Task: estimate the PBEsol result for neutral Vac_Si (site 2 of 3) in Ca2TiPt3Si4 (P-4m2) (relative to the pure elements, supercell of 40 atoms).
Answer: formation energy 1.64 eV

Task: estimate the r²SCAN result for a neutral Hf-on-Mo antisite in HfTiMoSi6 (P2) (36-atom cell, from the pure elements).
Answer: formation energy 0.09 eV

Q: What does PBEsol+DMFT give for Ni2SbTe3 (P-3m1)?
A: The maximum PM-phase persistent d-shell moment is 0.112 Bohr magnetons and the max. instantaneous d moment is 1.006 Bohr magnetons.

Task: estimate the HSE06 result for a (0001) surface slab of Mg2Sc3Pd4 (thickness ≈ 9 Å, indices referred to the ordered cell, Hf substituted for the outermost Sc).
Answer: calculated bandgap 0.00 eV

Q: What does v2-sregTM give for a (010) surface slab of TiPt2 (thickness ≈ 8 Å, Ag substituted for the outermost Pt)?
A: The work function is 4.25 eV.

Task: estimate the HSE06+D3(BJ) result for Pt3TeS5 (Cm) (remark: doubtful: it includes the strain energy of another functional's geometry).
Answer: formation energy -0.47 eV atom⁻¹

Q: What does PBEsol give for a neutral P-on-Te antisite (site 2 of 2) in La4SnPTe2 (P2/m) (32-atom cell)?
A: The density of states within about 0.4 eV of the Fermi energy is 0.378 states/eV per atom.

Task: estimate the mBEEF result for neutral P_Na in Na2TlPS4 (I-42m) (relative to the pure elements, supercell of 32 atoms) (remark: doubtful: it includes the strain energy of another functional's geometry).
Answer: formation energy 5.09 eV

Q: What does r2SCAN+D3(BJ) give for Si_S (site 3 of 3) in HfS3 (P21/m) (1 out of 24)?
A: The net magnetic moment of the simulation cell (spin only) is 2 Bohr magnetons and the largest on-site spin moment is 0.619 Bohr magnetons.

Q: What does PBEsol give for the (001) surface of MgTi4N5 (Immm) (22.4 Å film)?
A: The E_surf is 3.17 J/m².

Q: What does HSE06 give for the Cs2GeI4 (100) surface (I4/mmm) (film thickness 8.7 Å)?
A: The mean distance to the closest neighbouring atom is 3.228 Å, the slab thickness between the outermost nuclei is 6.348 Å and the minimum atomic pair distance r_min is 2.818 Å.

Task: estimate the TM result for the (001) surface of Pt5P2 (C2/c) (11.0 Å film).
Answer: work function 4.80 eV

Task: estimate the HLE16 result for the CuNb2O6 (100) surface (P-1) (film thickness 7.3 Å) (remark: not the ground state).
Answer: largest on-site spin moment 0.485 Bohr magnetons

Task: estimate the HSE06 result for Si substituting for Ge (next to 1 Ni, 3 Ru and 5 Ti) in Ti2RuNiGe2 (Pmn21) (1 in 8).
Answer: substitution energy -0.77 eV

Q: What does PBEsol give for the Sc6SiTe5 (010) surface (C2/m) (film thickness 6.1 Å)?
A: The E_surf is 0.71 J/m².

Q: What does PBEsol give for Mg2Zn2SnSiO8 (C2/m)?
A: The mixing energy relative to MgZnSnO4 and MgZnSiO4 in the Imma structure is 22.37 meV per atom.

Q: What does HSE06 give for a neutral Ga vacancy (site 1 of 6) in Ga3AlN3As (Pm) (32-atom cell)?
A: The density of states within about 0.4 eV of the Fermi energy is 0.097 states/eV per atom.

Task: estimate the PBEsol result for SrLa2Cu4Ag2 (Amm2).
Answer: volume per atom 21.6 Å^3/atom

Task: estimate the r2SCAN+SOC result for the Y4PdZn2Al (10-10) surface (R-3m) (film thickness 4.3 Å).
Answer: work function 3.15 eV

Task: estimate the r²SCAN result for Ga2AlB2P5 (Cm).
Answer: strong optical absorption onset E_onset at 10 μm⁻¹ 3.281 eV, reflectance at 589 nm 29.68 %, real refractive index (589 nm) 3.394, Im(ñ) at 589 nm 0.023, real refractive index (193 nm) 1.907 and Im(ñ) at 193 nm 3.224

Q: What does HSE06 give for Ge_Al (site 6 of 7) in GaAl7P3As5 (Pm) (1 out of 14)?
A: The calculated max. energy gap near EF is 1.828 eV and the calculated ε(lowest unoccupied) − ε(highest occupied) is 0.000 eV.

Task: estimate the HSEsol result for the Ag2CuSnSe4 (100) surface (I-4) (film thickness 5.9 Å) (remark: doubtful: it includes the strain energy of another functional's geometry).
Answer: E_surf 0.44 J/m²

Q: What does r²SCAN give for the PbSnSTe (010) surface (Cm) (film thickness 6.4 Å)?
A: The ionization potential is 4.68 eV.

Task: estimate the EAM (force field) result for the (11-20) surface of CoPtNi3 (R3m) (5.1 Å film).
Answer: E_surf 2.28 J/m²

Q: What does PBEsol give for As_Te (site 2 of 2) in Ge7S2Se3Te2 (Cm) (1 out of 6) (remark: doubtful: it relaxed to a cell whose proportions differ from the given one's by over 8%)?
A: The substitution energy is 0.41 eV.

Task: estimate the r2SCAN+SOC result for Sb_Ge (site 1 of 2) in ordered Y4Ge2.5Sn0.5 (I-4) (1 out of 10).
Answer: density of states within about 0.4 eV of the Fermi energy 0.522 states/eV per atom

Q: What does PBEsol give for neutral Ag_As (next to 4 Ag and 4 Ce) in CeAgAs2 (P4/nmm) (32 atoms per supercell)?
A: The density of states within about 0.4 eV of the Fermi energy is 2.132 states/eV per atom, the spin polarization around the Fermi energy is 41.05 % and the largest on-site spin moment is 0.510 Bohr magnetons.

Task: estimate the optB88-vdW result for the CrCo5 (010) surface (Cm) (film thickness 6.2 Å) (remark: doubtful: it includes the strain energy of another functional's geometry).
Answer: E_surf 3.13 J/m²

Task: estimate the AM05 result for neutral Sc_Al (6-fold site) in Sc3NiAl5 (P31m) (relative to the pure elements, supercell of 27 atoms) (remark: doubtful: it includes the strain energy of another functional's geometry).
Answer: formation energy 1.25 eV

Task: estimate the rVV10 result for an atomically thin sheet of InGa3Se3S (Pm) (2-layer stack).
Answer: energy of cleavage 0.33 J/m²

Task: estimate the r²SCAN result for the TaCo6Ge6 (10-11) surface (P6/mmm) (film thickness 7.5 Å).
Answer: mean distance to the closest neighbouring atom 2.381 Å, slab thickness between the outermost nuclei 6.298 Å and minimum atomic pair distance r_min 2.256 Å

Q: What does PBEsol give for SnGe2Si3C2 (Cm)?
A: The volume per atom is 16.7 Å^3/atom.